{"formula": "BiSrBS4 (001) surface", "sg": "C2/m", "case": "14.6 Å thin film", "xc": "r²SCAN", "electron affinity (EA) [eV]": 3.8}
{"formula": "NiTaGe (001) surface", "sg": "Pnma", "case": "7.1 Å thin film", "xc": "MACE-MPA-0 (machine-learned potential)", "surface energy σ [J/m^2]": 2.2}